Computed values

crystal; system; functional; remark; initial-state In 1s binding-energy shift (relative to its element's mean in the defect-free film) [eV]; initial-state In 1s binding-energy shift (relative to the same atom without the defect) [eV]
amorphous In-Ga-Zn-O (In:Ga:Zn = 4:1:1); "In atom (bonded to 6 O; 3.89 Å from the defect) at an O vacancy (charge +2; the missing O was bonded to 2 In and 1 Ga; nearest metals In at 2.1 Å, In at 2.2 Å, Ga at 2.2 Å, In at 3.2 Å and In at 3.9 Å)"; r²SCAN; "not checked against measurements; a learned potential made the glass; without the cell's charged background, about 0.2 eV higher per unit of positive charge; with the core hole its sign may differ"; 0.21; 0.16
amorphous In-Ga-Zn-O (In:Ga:Zn = 10:1:1); "In atom (bonded to 6 O; 3.47 Å from the defect) at an O vacancy (charge 0; the missing O was bonded to 2 In and 1 Zn; nearest metals In at 1.7 Å, In at 1.9 Å, Zn at 2.1 Å, In at 3.4 Å and In at 3.5 Å)"; r²SCAN; "not checked against measurements; a learned potential made the glass; it may ionize in a larger cell; with the core hole its sign may differ"; -0.24; 0.09
amorphous InGaZnO4; "In atom (bonded to 6 O; 3.95 Å from the defect) at an O vacancy holding one H (charge -1; as H on metal; the missing O was bonded to 1 In, 2 Ga and 1 Zn; nearest metals Ga at 2.0 Å, Zn at 2.0 Å, Ga at 2.2 Å, In at 2.4 Å and Zn at 3.3 Å)"; r²SCAN; "not checked against measurements; a learned potential made the glass; it may ionize in a larger cell; metals trap two of the electrons, and in HSE06 such forms are almost never as stable as charge +1; without the cell's charged background, about 0.2 eV higher per unit of positive charge; with the core hole its sign may differ"; -0.13; -0.08
amorphous In-Ga-Zn-O (In:Ga:Zn = 2:1:1); "In atom (with a share of the trapped electrons; neighbours O at 2.17 and 2.23 Å; nearest metal Ga at 3.01 Å; 3.64 Å from the defect) at an O vacancy holding one H (charge -1; as H on metal; the missing O was bonded to 1 In and 2 Ga; nearest metals Ga at 1.8 Å, In at 2.1 Å, Ga at 2.7 Å, In at 3.2 Å and Zn at 3.3 Å)"; r²SCAN; "not checked against measurements; a learned potential made the glass; it may ionize in a larger cell; metals trap two of the electrons, and in HSE06 such forms are almost never as stable as charge +1; includes a lasting rearrangement of the glass; without the cell's charged background, about 0.2 eV higher per unit of positive charge; with the core hole its sign may differ"; 0.22; -0.09
amorphous In-Ga-Zn oxide (In:Ga:Zn = 4:2:3); "In atom (bonded to 6 O; 3.87 Å from the defect) at an O vacancy holding one H (charge +1; as H on metal; the missing O was bonded to 3 In; nearest metals In at 2.1 Å, In at 2.2 Å, In at 2.4 Å, In at 3.1 Å and In at 3.2 Å)"; r²SCAN; "not checked against measurements; a learned potential made the glass; without the cell's charged background, about 0.2 eV higher per unit of positive charge; with the core hole its sign may differ"; 0.25; 0.14
amorphous In-Ga-Zn oxide (In:Ga:Zn = 3:1:1); "In atom (with a share of the trapped electrons; neighbours O at 2.06, 2.07, 2.18 and 2.18 Å; nearest metal In at 2.72 Å; 2.48 Å from the defect) at interstitial H (charge -1; as a hydroxyl; nearest metals Ga at 2.3 Å, In at 2.5 Å, In at 2.5 Å, In at 2.8 Å and Ga at 2.9 Å)"; r²SCAN; "not checked against measurements; a learned potential made the glass; it may ionize in a larger cell; metals trap two of the electrons, and in HSE06 such forms are almost never as stable as charge +1; includes a lasting rearrangement of the glass; without the cell's charged background, about 0.2 eV higher per unit of positive charge; with the core hole its sign may differ"; -0.07; -0.17
amorphous In2O3; "In atom (bonded to 5 O; 3.35 Å from the defect) at an O vacancy holding one H (charge +1; as H on metal; the missing O was bonded to 3 In; nearest metals In at 1.9 Å, In at 2.3 Å, In at 2.4 Å, In at 3.4 Å and In at 4.0 Å)"; r²SCAN; "not checked against measurements; a learned potential made the glass; without the cell's charged background, about 0.2 eV higher per unit of positive charge; with the core hole its sign may differ"; -0.01; 0.15
indium gallium oxide (amorphous, 2 In per 1 Ga); "In atom (bonded to 5 O and 1 H; to 5 O without the defect; 2.20 Å from the defect) at interstitial H (charge -1; as H on metal; nearest metals In at 1.8 Å, In at 2.2 Å, In at 2.5 Å, In at 3.0 Å and In at 3.2 Å)"; r²SCAN; "not checked against measurements; a learned potential made the glass; usually not the lowest form at this charge; includes a lasting rearrangement of the glass; without the cell's charged background, about 0.2 eV higher per unit of positive charge; with the core hole its sign may differ"; 0.02; 0.17
amorphous In-Zn oxide (In:Zn = 2:1); "In atom (bonded to 6 O; 3.87 Å from the defect) at an O vacancy holding one H (charge -1; as H on metal; the missing O was bonded to 3 In and 1 Zn; nearest metals Zn at 1.8 Å, In at 1.8 Å, In at 2.2 Å, Zn at 2.9 Å and In at 3.2 Å)"; r²SCAN; "not checked against measurements; a learned potential made the glass; it may ionize in a larger cell; metals trap two of the electrons, and in HSE06 such forms are almost never as stable as charge +1; without the cell's charged background, about 0.2 eV higher per unit of positive charge; with the core hole its sign may differ"; -0.29; 0.15
amorphous In-Ga-Zn-O (In:Ga:Zn = 1:3:2); "In atom (bonded to 5 O and 1 H; to 5 O without the defect; 1.98 Å from the defect) at an O vacancy holding one H (charge -1; as H on metal; the missing O was bonded to 2 In, 1 Ga and 1 Zn; nearest metals In at 2.0 Å, In at 2.2 Å, Ga at 2.2 Å, Zn at 2.3 Å and Ga at 3.5 Å)"; r²SCAN; "not checked against measurements; a learned potential made the glass; metals trap two of the electrons, and in HSE06 such forms are almost never as stable as charge +1; without the cell's charged background, about 0.2 eV higher per unit of positive charge; with the core hole its sign may differ"; 0.20; 0.31
indium zinc oxide (amorphous, 1 In per 5 Zn); "In atom (neighbours O at 2.16, 2.17, 2.17 and 2.23 Å; H at 1.76 Å; nearest metal Zn at 3.05 Å; 1.76 Å from the defect) at an O vacancy holding two H (charge +2; as one H on metal and a hydroxyl; the missing O was bonded to 3 In; nearest metals In at 2.1 Å, In at 2.2 Å, In at 2.9 Å, Zn at 3.5 Å and In at 3.6 Å)"; r²SCAN; "not checked against measurements; a learned potential made the glass; without the cell's charged background, about 0.2 eV higher per unit of positive charge; with the core hole its sign may differ"; 0.25; -0.01
amorphous In-Ga oxide (In:Ga = 3:1); "In atom (with a share of the trapped electrons; neighbours O at 2.12, 2.13, 2.27, 2.48 and 2.52 Å; nearest metal In at 2.98 Å; 3.8 Å from the defect) at interstitial H (charge -1; as a hydroxyl; nearest metals In at 2.6 Å, In at 2.8 Å, In at 2.8 Å, In at 2.9 Å and Ga at 3.0 Å)"; r²SCAN; "not checked against measurements; a learned potential made the glass; the structure isn't a minimum in HSE06; it may ionize in a larger cell; metals trap two of the electrons, and in HSE06 such forms are almost never as stable as charge +1; includes a lasting rearrangement of the glass; without the cell's charged background, about 0.2 eV higher per unit of positive charge; with the core hole its sign may differ"; 0.45; 0.39
amorphous In-Ga-Zn-O (In:Ga:Zn = 2:1:2); "In atom (bonded to 4 O; to 5 O without the defect; 2.22 Å from the defect) at an O vacancy (charge 0; the missing O was bonded to 1 In, 1 Ga and 1 Zn; nearest metals Ga at 1.5 Å, Zn at 1.6 Å, In at 2.2 Å, Zn at 3.3 Å and Zn at 3.4 Å)"; r²SCAN; "not checked against measurements; a learned potential made the glass; with the core hole its sign may differ"; 0.29; 0.48
amorphous In-Ga-Zn-O (In:Ga:Zn = 1:3:6); "In atom (bonded to 5 O and 1 H; to 6 O without the defect; 1.92 Å from the defect) at an O vacancy holding one H (charge -1; as H on metal; the missing O was bonded to 1 In, 2 Ga and 1 Zn; nearest metals Ga at 1.7 Å, Ga at 1.7 Å, Zn at 1.9 Å, In at 2.6 Å and Ga at 3.2 Å)"; r²SCAN; "not checked against measurements; a learned potential made the glass; metals trap two of the electrons, and in HSE06 such forms are almost never as stable as charge +1; without the cell's charged background, about 0.2 eV higher per unit of positive charge; with the core hole its sign may differ"; -0.04; -0.26
amorphous In-Ga-Zn-O (In:Ga:Zn = 5:1:6); "In atom (bonded to 5 O; 3.13 Å from the defect) at interstitial H (charge +1; as a hydroxyl; nearest metals Zn at 2.5 Å, In at 2.6 Å, In at 2.7 Å, In at 3.1 Å and Ga at 3.2 Å)"; r²SCAN; "not checked against measurements; a learned potential made the glass; without the cell's charged background, about 0.2 eV higher per unit of positive charge; with the core hole its sign may differ"; 0.08; 0.08
amorphous In-Ga-Zn-O (In:Ga:Zn = 1:2:1); "In atom (neighbours O at 2.07, 2.08, 2.28 and 2.40 Å; H at 1.81 Å; nearest metal Ga at 3.05 Å; 1.81 Å from the defect) at an O vacancy holding one H (charge +1; as H on metal; the missing O was bonded to 3 In and 1 Ga; nearest metals In at 1.9 Å, In at 2.5 Å, In at 2.6 Å, Ga at 2.7 Å and Zn at 3.0 Å)"; r²SCAN; "not checked against measurements; a learned potential made the glass; includes a lasting rearrangement of the glass; without the cell's charged background, about 0.2 eV higher per unit of positive charge; with the core hole its sign may differ"; 0.41; 0.17
indium zinc oxide (amorphous, 1 In per 3 Zn); "In atom (bonded to 5 O; to 6 O without the defect; 2.62 Å from the defect) at an O vacancy (charge 0; the missing O was bonded to 2 In and 2 Zn; nearest metals Zn at 1.6 Å, In at 2.0 Å, Zn at 2.2 Å, In at 2.6 Å and Zn at 2.7 Å)"; r²SCAN; "not checked against measurements; a learned potential made the glass; it may ionize in a larger cell; with the core hole its sign may differ"; -0.23; 0.17
amorphous In-Ga-Zn-O (In:Ga:Zn = 2:1:3); "In atom (bonded to 6 O; 3.12 Å from the defect) at interstitial H (charge +1; as a hydroxyl; nearest metals In at 2.3 Å, Zn at 2.5 Å, In at 2.6 Å, Zn at 3.0 Å and In at 3.1 Å)"; r²SCAN; "not checked against measurements; a learned potential made the glass; without the cell's charged background, about 0.2 eV higher per unit of positive charge; with the core hole its sign may differ"; 0.10; 0.07
indium zinc oxide (amorphous, 5 In per 1 Zn); "In atom (bonded to 4 O; 2.86 Å from the defect) at interstitial H (charge -1; as H on metal; nearest metals Zn at 1.6 Å, In at 1.9 Å, In at 2.9 Å, Zn at 3.1 Å and In at 3.5 Å)"; r²SCAN; "not checked against measurements; a learned potential made the glass; usually not the lowest form at this charge; without the cell's charged background, about 0.2 eV higher per unit of positive charge; with the core hole its sign may differ"; 0.12; 0.02
amorphous In-Ga-Zn oxide (In:Ga:Zn = 5:1:3); "In atom (bonded to 5 O; to 6 O without the defect; 3.02 Å from the defect) at an O vacancy (charge 0; the missing O was bonded to 2 In, 1 Ga and 1 Zn; nearest metals Ga at 1.7 Å, Zn at 1.7 Å, In at 2.5 Å, In at 3.0 Å and Ga at 3.5 Å)"; r²SCAN; "not checked against measurements; a learned potential made the glass; with the core hole its sign may differ"; 0.25; -0.19
indium zinc oxide (amorphous, 1 In per 1 Zn); "In atom (bonded to 5 O; to 6 O without the defect; 2.53 Å from the defect) at an O vacancy holding two H (charge 0; as two H on metals; the missing O was bonded to 4 In; nearest metals In at 2.1 Å, In at 2.1 Å, In at 2.3 Å, In at 2.5 Å and In at 3.5 Å)"; r²SCAN; "not checked against measurements; a learned potential made the glass; includes a lasting rearrangement of the glass; with the core hole its sign may differ"; 0.04; 0.31
indium gallium oxide (amorphous, 1 In per 2 Ga); "In atom (bonded to 5 O; 3.64 Å from the defect) at an O vacancy holding one H (charge +1; as H on metal; the missing O was bonded to 4 In; nearest metals In at 2.1 Å, In at 2.2 Å, In at 2.3 Å, Ga at 3.3 Å and In at 3.6 Å)"; r²SCAN; "not checked against measurements; a learned potential made the glass; without the cell's charged background, about 0.2 eV higher per unit of positive charge; with the core hole its sign may differ"; -0.06; 0.09
amorphous In-Ga-Zn-O (In:Ga:Zn = 2:2:1); "In atom (bonded to 5 O; 2.75 Å from the defect) at interstitial H (charge +1; as a hydroxyl; nearest metals Ga at 2.3 Å, Ga at 2.4 Å, Ga at 2.6 Å, Zn at 2.7 Å and In at 2.7 Å)"; r²SCAN; "not checked against measurements; a learned potential made the glass; without the cell's charged background, about 0.2 eV higher per unit of positive charge; with the core hole its sign may differ"; 0.02; 0.10